Computed values

Q: What does r2SCAN+rVV10//rev-vdW-DF2 give for the reaction Ti(N(CH3)2)2Cl2* + H* → Ti(N(CH3)2)Cl2* + HN(CH3)2* on Al-terminated Al3Ti(110) precovered with 17.1 H per nm² (slab cell with a surface area of 1.4 nm²) (remark: the same calculation in rev-vdW-DF2 missed its lab check on clean surfaces' barriers; the layer rearranges into a higher form than its reference, and a lower one may exist; the surface itself rearranges; the search may have missed a lower arrangement of the layer)?
A: The activation barrier from the separately adsorbed reactants is 1.49 eV.

Q: What does r2SCAN on HSE06 geometries give for the V_Al-Mg_Al complex in θ-aluminum oxide (C2/m, no. 12) (charge -1, spin 3/2, on the Al site with 4 O at a mean 1.77 Å and the Al site with 6 O at a mean 1.93 Å, about Cs symmetry, nucleus: Al with 6 O at 1.85 to 1.95 Å, part of the defect, 3.6 Å from the atom with the most spin) (remark: the ground state is unsure)?
A: The quadrupole coupling eQVzz/h of ²⁷Al is 3.09 MHz and the net spin on the atom (in its Voronoi cell) is -0.002 electrons.

Q: What does B3LYP-D4/C-PCM give for the third intermediate in the aqueous cleavage of the Zr-O bond of ZrF3-OSi(OH)3 (a cluster model of a silicate of Zr) by HF with H3O⁺ (3 further explicit waters, etchant at 1 mol/L, its parts already together, a path on which the metal first binds the new group; at this point: with the bond whole and a new group other than water on the metal)?
A: The Zr-O distance (bond to the leaving group) is 2.328 Å.

Task: estimate the r²SCAN result for a Ga atom (bonded to 4 O; 3.57 Å from the defect) at an O vacancy holding one H (charge +1; as H on metal; the missing O was bonded to 2 Ga and 1 Zn; nearest metals Ga at 1.7 Å, Zn at 1.8 Å, Ga at 3.0 Å, Zn at 3.3 Å and Ga at 3.5 Å) in amorphous Ga-Zn-O with Ga:Zn = 2:1 (remark: not checked against measurements; a learned potential made the glass; without the cell's charged background, about 0.2 eV higher per unit of positive charge; with the core hole its sign may differ).
Answer: initial-state Ga 1s binding-energy shift (relative to its element's mean in the defect-free film) -0.28 eV and initial-state Ga 1s binding-energy shift (relative to the same atom without the defect) -0.08 eV

Task: estimate the r²SCAN result for the Pd_Mg defect in MgO (magnesia) (M_tot = 2 μ_B at q = 0, M_tot = 1 μ_B at q = -1) (remark: this method missed its lab check).
Answer: transition level above valence band (0/-1) 3.68 eV and transition level below conduction band (0/-1) 2.01 eV

Q: What does harmonic transition-state theory on RPBE//rev-vdW-DF2 give for the reaction Rh(CH2CHCHCH)(Cp)* → Rh(Cp)* + CH2CHCHCH* on Rh(100) (remark: an adsorbate's ring lies on the surface, and has nearly left its metal; the barrier may be too low, as DFT didn't follow the whole path)?
A: The log10 of the forward rate constant in s⁻¹ (200 °C) is 6.2, the log10 of the forward rate constant in s⁻¹ (300 °C) is 7.5 and the log10 of the forward rate constant in s⁻¹ (400 °C) is 8.4.

Q: What does HSE06 ΔSCF on r2SCAN geometries give for an O atom (of a hydroxyl; neighbours In at 2.26 Å (which has 5 O), In at 2.26 Å (6 O), In at 2.30 Å (5 O); H at 1.020 Å; 1.02 Å from the defect) at interstitial H (charge +1; as a hydroxyl; nearest metals In at 2.6 Å, In at 2.6 Å, In at 2.6 Å, In at 2.8 Å and Zn at 2.8 Å) in amorphous In-Zn-O with In:Zn = 5:1 (remark: a learned potential made the glass; includes a lasting rearrangement of the glass; without the cell's charged background, about 0.2 eV higher per unit of positive charge)?
A: The core-level O 1s binding-energy shift (relative to its element's mean in the defect-free film) is 1.00 eV.

Q: What does collision-limit rate theory on ωB97M-V//ωB97X-D3(BJ) give for the gas-phase abstraction Ru(C2H5)Cp(CO)2 + Br → Ru(CH3CH)Cp(CO)2 + HBr (remark: not checked against measurements; no saddle was found, and the real rate may be far lower)?
A: The log10 of an upper bound on the rate constant in cm³ molecule⁻¹ s⁻¹ (100 °C, high-pressure limit) is -14.0, the log10 of an upper bound on the rate constant in cm³ molecule⁻¹ s⁻¹ (200 °C, high-pressure limit) is -12.6, the log10 of an upper bound on the rate constant in cm³ molecule⁻¹ s⁻¹ (300 °C, high-pressure limit) is -11.7 and the log10 of an upper bound on the rate constant in cm³ molecule⁻¹ s⁻¹ (400 °C, high-pressure limit) is -11.0.

Q: What does rev-vdW-DF2//r2SCAN+rVV10 give for adsorption structure of H2Se on bare, non-hydroxylated m-ZrO2(-111) (associative (non-dissociative) adsorption at 0.75 nm⁻²) (remark: not checked against measurements; at best metastable, as a reacted form is lower in r2SCAN+rVV10)?
A: The adsorption energy (negative if bound) is -0.57 eV.

Task: estimate the r²SCAN result for the Mg_Ti-Al_Ti complex in rutile titania (P42/mnm, no. 136) (in the q = -3 charge state).
Answer: Bader charge of O (mean over 2 atoms 1.3 Å from the defect's centre) -1.30 e, Bader charge of O (mean over 2 atoms 2.4 Å from the defect's centre) -1.25 e, Bader charge of O (mean over 2 atoms 2.5 Å from the defect's centre) -1.17 e, Bader charge of Ti (mean over 2 atoms 3.1 Å from the defect's centre) 2.30 e, Bader charge of O (mean over 2 atoms 3.2 Å from the defect's centre) -1.28 e and Bader charge of O (mean over 2 atoms 3.3 Å from the defect's centre) -1.19 e

Task: estimate the transition-state theory on r2SCAN+rVV10 result for one He atom in amorphous Y2Si2O7 (at one cell's bottleneck, in a ring of 3 Y, 1 Si and 4 O atoms, centred 1.77 Å from the nearest atom of the undisturbed glass, closest contact He to O 2.12 Å) (remark: not checked against measurements; a learned potential made the glass; bonds of the glass change; uncertain by an order of magnitude or more; a real film may be far more permeable).
Answer: log10 of the permeability in mol/(m s Pa) (that cell's, dilute gas, 25 °C) -30.3, log10 of the permeability in mol/(m s Pa) (that cell's, dilute gas, 200 °C) -24.1, log10 of the permeability in mol/(m s Pa) (that cell's, dilute gas, 400 °C) -20.9 and log10 of the permeability in mol/(m s Pa) (that cell's, dilute gas, 900 °C) -17.7

Q: What does ωB97M-V//ωB97X-D3(BJ) give for the gas-phase reaction Hf(MeCp)2(CH3)2 + Si(NH2)4 → Hf(MeCp)(CH3)2(NH2) + Si(NH2)3(cyclo[C(CH3)CHCHCHCH]) (second reactant: a molecular model of an amino group; surface modeled: silicon nitride) (remark: another of the model's groups binds in the highest saddle, which may lie too low)?
A: The Eckart tunneling factor at the highest transition state (100 °C) is 1, the Eckart tunneling factor at the highest transition state (200 °C) is 1, the Eckart tunneling factor at the highest transition state (300 °C) is 1 and the Eckart tunneling factor at the highest transition state (400 °C) is 1.

Task: estimate the r²SCAN result for interstitial O in amorphous In-Ga-Zn oxide (In:Ga:Zn = 4:1:1) (charge -2, as an oxide ion, with O bonded to Ga at 1.91 Å, In at 2.12 Å, Ga at 2.24 Å, In at 2.25 Å) (remark: a learned potential made the glass).
Answer: highest harmonic wavenumber of the defect's atoms, with the host held 553 cm-1 and Bader charge of that O -1.31 e

Task: estimate the r²SCAN result for a Zn atom (neighbours O at 1.95, 1.97, 1.99 and 2.02 Å; nearest metal Zn at 2.90 Å; 2.44 Å from the defect) at interstitial H (charge +1; as a hydroxyl; nearest metals Zn at 2.4 Å, Zn at 2.6 Å, Zn at 3.1 Å, Ga at 3.1 Å and Zn at 3.1 Å) in amorphous Ga-Zn oxide (Ga:Zn = 1:5) (remark: such values missed their lab check; a learned potential made the glass).
Answer: quadrupole coupling C_Q of ⁶⁷Zn 17.8 MHz and field-gradient asymmetry η 0.67

Task: estimate the ωB97X-D3(BJ) result for the MoO(C2H5)F3···Zn(C2H5)F product complex formed by gas-phase ligand exchange between MoOF4 and Zn(C2H5)2 (spin multiplicity 1).
Answer: Mo-F distance (bond that the reaction breaks) 2.15 Å, Mo-F Mayer bond order (bond that the reaction breaks) 0.40, Zn-C distance (bond that the reaction breaks) 3.93 Å, Zn-C Mayer bond order (bond that the reaction breaks) 0.00, Mo-C distance (bond that the reaction forms) 2.09 Å and Mo-C Mayer bond order (bond that the reaction forms) 1.14

Task: estimate the r2SCAN+rVV10 result for As_2O≡Ga• near Al2O3 on cation-terminated In0.5Ga0.5As(001) (0.5 Å into the In0.5Ga0.5As from interface 2, the lower cation-terminated (001) face of In0.5Ga0.5As against Al2O3, total charge 0, reaction: Ga-F + H2O → Ga-OH + HF) (remark: one path at one site in one model; an end point may not be fully relaxed; the path dips below its end; not checked against measurements).
Answer: energy of the final state relative to the neutral passivated site alone and H2O in the gas -0.22 eV

Q: What does HSE06 (relaxed in HSE06) give for the F-for-O substitution in amorphous In-Zn oxide with 1 In to every 5 Zn (in place of an O atom that was bonded to four Zn atoms at 1.95, 1.96, 1.96 and 2.01 Å) (remark: a learned potential made the glass; not checked against measurements; one site in one model)?
A: The Fermi level, counted upwards from the conduction band minimum, at which the ion takes two electrons and parts into a neutral O vacancy and a distant ion (charge +1) is 0.58 eV.

Q: What does HSE06-D3(BJ)//r2SCAN+rVV10 with a ωB97M-V cluster correction give for the reaction O-Ge(OEt)3* + H2O → O-Ge(OH)(OEt)2* + EtOH (co-reactant's ligand exchange; following O-H* + Ge(OEt)4 → O-Ge(OEt)3* + EtOH; the grafted Ge is bonded to one O of the surface) on (101) face of α-cristobalite (SiO2) bearing 4.9 single silanols (≡Si–OH) per square nanometre (A_cell = 1.63 nm²) (remark: not checked against measurements)?
A: The adsorption energy before reaction (negative if bound) is -0.74 eV, the reaction energy (from the separated reactants to the separated products) is 0.36 eV, the reaction energy (from the separated reactants to the adsorbed products, before desorption) is -0.50 eV and the desorption energy of the gaseous product is 0.85 eV.

Task: estimate the binary-encounter-Bethe (BEB) theory on G0W0 levels//ωB97X-D3(BJ) result for gaseous SiFBr2I (name: dibromofluoroiodosilane) (remark: not checked against measurements).
Answer: electron energy at the peak of the ionization cross section 64 eV

Q: What does r²SCAN give for Cu2LaSi2 (I4/mmm, no. 139) (remark: not checked against measurements)?
A: The ballistic conductance per area (across the (001) plane) is 0.506 ×10¹⁵ S/m², the ballistic conductance per area (across the (100) plane) is 0.481 ×10¹⁵ S/m², the ballistic conductance per area (across the (110) plane) is 0.454 ×10¹⁵ S/m², the ballistic conductance per area (across the (101) plane) is 0.489 ×10¹⁵ S/m², the ballistic conductance per area (across the (111) plane) is 0.465 ×10¹⁵ S/m² and the ballistic conductance per area (mean over all planes) is 0.492 ×10¹⁵ S/m².

Q: What does r2SCAN + Kubo-Greenwood on PBEsol geometries give for Ru randomly substituted for Ta in Ta (tantalum metal) (Im-3m, no. 229) (defect-to-lattice-site ratio 6.0:100, frozen ions, orientationally averaged)?
A: The residual resistivity is 9.7 μΩ cm and the residual resistivity per defect concentration is 1.6 μΩ cm per % of sites.

Q: What does BEEF-vdW on rev-vdW-DF2 geometries give for an ordered monolayer of the thiol C6H5F9S (R-SH → RS* + H*, R = 1H,1H,2H,2H-perfluorohexyl, H* on a surface anion) on unpassivated (110) face of rutile-structured SnO2 (surface density 2.33 molecules per nm², 1 in each cell) (remark: not checked against measurements; sensitive to the slab's thickness)?
A: The reaction energy per molecule (from the uncoated surface and the gas, negative if favourable) is -2.04 eV.

Task: estimate the harmonic transition-state theory on optB88-vdW//rev-vdW-DF2 result for surface decomposition of CH3CH(CH3)N* to CH3C(CH3)N* + H* on the Al termination of NiAl(100) (remark: the same calculation in rev-vdW-DF2 missed its lab check on barriers).
Answer: log10 of the forward rate constant in s⁻¹ (200 °C) 11.7, log10 of the forward rate constant in s⁻¹ (300 °C) 11.9, log10 of the forward rate constant in s⁻¹ (400 °C) 12.0 and log10 of the backward rate constant in s⁻¹ (300 °C, per site at unit coverages) 6.0

Q: What does LAK on r2SCAN geometries give for an O atom (bonded to 4 In; 3.68 Å from the defect) at an O vacancy holding two H (charge +2; as one H on metal and a hydroxyl; the missing O was bonded to 3 In; nearest metals In at 1.9 Å, In at 2.3 Å, In at 2.7 Å, Zn at 3.3 Å and Zn at 3.4 Å) in amorphous In-Zn-O with In:Zn = 1:1 (remark: such values missed their lab check; a learned potential made the glass; includes a lasting rearrangement of the glass; the sign means little, as η is near 1)?
A: The quadrupole coupling C_Q of ¹⁷O is 0.72 MHz.